Compound & Symmetry & System & Functional & Remark & Result \\
\hline
Mg$_3$O$_6$W & R$\bar{3}$, No. 148 & Li$_\text{Mg}$ center, Δμ at the growth limit of lowest defect ΔH$_f$ & r²SCAN with HSE06 band edges & - & defect formation energy of the 0 charge state for E$_F$ at the valence band edge 1.49 eV; defect formation energy of the -1 charge state for E$_F$ at the valence band edge 2.93 eV \\
hexagonal BiNa$_3$ & P6$_3$/mmc, No. 194 & (0001) facet, terminated by Na over NaBi, from the bulk band edges & HSE06 & - & E$_{vac}$ − E$_{CBM}$ 2.7 eV \\
B2 HfPd & - & (1 1 1) facet, terminated by a half-occupied layer of Hf over Pd & r2SCAN & - & E$_{vac}$ − E$_F$ 3.3 eV \\
BeLiN & P2$_1$/c, No. 14 & Al$_\text{Be}$ center & r²SCAN with HSE06 band edges & - & PL band width W(300 K) for hole capture by the 0 state 0.69 eV \\
YPd$_{0.476}$Ni$_{0.524}$Al & P$\bar{6}$2m, No. 189 & random substitutional alloy & r2SCAN & - & ΔE$_{mix}$ 0.2 meV atom⁻¹; interaction parameter Ω 0.003 eV per shared site; density ρ 5.77 g cm⁻³; deviation from Vegard's law, (V − V$_{Vegard}$)/V$_{Vegard}$ 0.1 % \\
Ca$_3$Hf$_4$O$_{12}$Sr & Pm, No. 6 & H$_\text{i}$ center & HSE06 & - & E(1+/1-) - E$_{VBM}$ 4.45 eV; E$_{CBM}$ - E(1+/1-) 1.61 eV \\
F$_3$OSb & P$\bar{1}$, No. 2 & (0 1 0) facet, terminated by 2 F over Sb, from the bulk band edges & HSE06 & - & VBM depth below vacuum 11.0 eV \\
BiSe$_2$ & C2/m, No. 12 & - & r²SCAN+rVV10 & - & monolayer EA 3.57 eV; geometric thickness of one layer (without vdW radii) 2.84 angstrom; interlayer spacing in the crystal 5.47 angstrom; shortest interlayer contact 3.26 angstrom \\
MgV$_4$O$_{10}$·4H$_2$O & P$\bar{1}$, No. 2 & (1 0 0) facet, terminated by O over H & r²SCAN+U & - & displacement of surface oxygen atoms away from the middle of the slab -0.12 angstrom \\
BeCdO$_2$ & I$\bar{4}$2d, No. 122 & (1 0 2) facet, terminated by O over Cd$_2$Be$_2$O$_2$ & r2SCAN & - & mean tensile surface stress (τ$_{11}$ + τ$_{22}$)/2 -0.4 N/m \\
Se$_2$Si & I$\bar{4}$2d, No. 122 & Se$_\text{Si}$ center & r²SCAN+rVV10 with HSE06 band edges & - & no. of unpaired electrons for defect charge +2 0.00; no. of unpaired electrons for defect charge +1 1; no. of unpaired electrons for defect charge 0 0.00; no. of unpaired electrons for defect charge -1 1; no. of unpaired electrons for defect charge -2 0.00 \\
Fe$_4$Mg$_3$O$_{24}$V$_6$ & P$\bar{1}$, No. 2 & (0 1 0) facet, terminated by O (out of FeO$_3$) over FeO$_2$ (out of FeO$_3$) and V & r²SCAN+U & - & calculated E$_g$(surface) 2.19 eV \\
Mn$_{0.5}$Zn$_{0.5}$Pd & P4/mmm, No. 123 & random substitutional alloy & r2SCAN & - & formation energy -0.6 eV/atom \\
Ir$_2$Ni$_3$ & R$\bar{3}$m, No. 166 & (10$\bar{1}$1) facet, terminated by Ni over Ir & r2SCAN & - & E$_{vac}$ − E$_F$ 4.9 eV \\
CsSb(PO4)2 & P-3 & interstitial H & r²SCAN with HSE06 band edges & - & E(1+/1-) - E$_{VBM}$ 3.08 eV; E$_{CBM}$ - E(1+/1-) 2.16 eV \\
As$_2$Th & P4/nmm, No. 129 & (0 0 1) facet, terminated by As over Th & r2SCAN & - & surface energy σ 0.8 J/m² \\
MnSi$_2$Zr & Immm, No. 71 & neutral v$_\text{Mn}$ center, at (0, 0.25, 0), Wyckoff 4g, in the Mn-rich regime & r2SCAN & - & formation energy 2.1 eV \\
PbFCl-type FNdS & - & F$_\text{S}$ center & r²SCAN with HSE06 band edges & further charges may be stable; 4f levels left out & E(1+/0) - E$_{VBM}$ 2.13 eV; E$_{CBM}$ - E(1+/0) 0.02 eV \\
Ag$_3$AuSeS & I2$_1$3, No. 199 & Er substituting for Ag, Wyckoff site 12b, x = 0.86, y = 0, z = 0.25 & r²SCAN with HSE06 band edges & further charges may be stable; 4f levels left out & E(2+/1+) - E$_{VBM}$ 0.98 eV; E$_{CBM}$ - E(2+/1+) 0.03 eV; E(1+/0) - E$_{VBM}$ 1.00 eV; E$_{CBM}$ - E(1+/0) 0.01 eV \\
BaNi$_2$P$_4$ & I4/mmm, No. 139 & (2 1 1) facet, terminated by NiP over BaP$_2$ & r2SCAN & - & displacement of surface nickel atoms away from the middle of the slab -0.35 angstrom; displacement of surface phosphorus atoms away from the middle of the slab -0.17 angstrom \\
AgBS$_2$ & I$\bar{4}$2d, No. 122 & (1 0 3) facet, terminated by Ag over S, from the bulk band edges & r2SCAN & - & E$_{vac}$ − E$_{CBM}$ 3.3 eV \\
cubic AsGa & - & H$_\text{i}$-Mg$_\text{Ga}$ & HSE06 & - & metastable E(1-/2-) - E$_{VBM}$ 0.67 eV; metastable E$_{CBM}$ - E(1-/2-) 0.68 eV \\
HfO$_2$ & Pca2$_1$, No. 29 & Sr$_\text{Hf}$-Al$_\text{Hf}$ & HSE06 & the host may rearrange around Al_Hf–Sr_Hf(-1) & pairing energy (positive = bound) for (Al$_\text{Hf}$-Sr$_\text{Hf}$)$^{1-}$ formed from Al$_\text{Hf}^{1-}$ + Sr$_\text{Hf}^{0}$ 1.48 eV \\
Ba$_4$Mn$_3$O$_{12}$Y & R$\bar{3}$m, No. 166 & (10$\bar{1}$1) facet, terminated by a half-occupied layer of Y over Ba & r2SCAN & - & local magnetic moment of the topmost Mn atoms 1.63 μ_B \\
anatase O$_2$Ti & I4$_1$/amd, No. 141 & Mg$_\text{Ti}$-F$_\text{O}$ & HSE06 & the host may rearrange around F_O–Mg_Ti(+1) & magnetic moment (q = +1) 0 μ_B \\
NaPr(SeO4)2 & P-1 & Zr on Pr's site & r²SCAN with HSE06 band edges & - & PL band width W(300 K) for hole capture by the -1 state 0.73 eV \\
As$_4$Ga$_4$SZn & R3m, No. 160 & v$_\text{S}$ center, Δμ at the growth limit of lowest defect ΔH$_f$ & r²SCAN with HSE06 band edges & - & defect formation energy at mid-gap 1.43 eV \\
CuMnTe4 & P2/m & (100) surface, ending in Te over Te and CuMn & r²SCAN+rVV10 & - & mean tensile surface stress (τ$_{11}$ + τ$_{22}$)/2 0.7 N/m \\
stannite Ag$_2$CdGeSe$_4$ & - & (1 0 3) facet, terminated by Ag over Se, from the bulk band edges & r²SCAN+rVV10 & - & E$_{vac}$ − E$_{CBM}$ 5.2 eV \\
LaNiSb & P63/mmc & (0001) surface, ending in NiSb over La & r2SCAN & - & E$_{vac}$ − E$_F$ 5.1 eV \\
Co$_2$Mn$_{0.5}$V$_{0.5}$Al & Fm$\bar{3}$m, No. 225 & random substitutional alloy & r2SCAN & - & formation energy -0.4 eV/atom \\
Br$_3$MoN & P$\bar{1}$, No. 2 & - & r²SCAN+rVV10 & - & exfoliation energy per unit area 12.8 meV/Å²; energy of exfoliation 48 meV atom⁻¹; depth of the monolayer valence band maximum below the vacuum level 7.24 eV; monolayer EA 5.84 eV \\